DFT results

Task: estimate the HSEsol result for a neutral selenium vacancy defect (VSe) (site 2 of 3) in HgZn5S3Se3 in Pm, No. 6 (supercell of 24 atoms).
Answer: calculated widest gap near the Fermi level 1.856 eV and calculated gap between filled and empty levels 1.856 eV